DFT results

crystal; functional; remark; BDE at 0 K [eV]
the gas-phase dissociation P(SH) → P + SH; CCSD(T)//ωB97X-D3(BJ); "not checked against measurements; a ground state's spin is unsure"; 2.59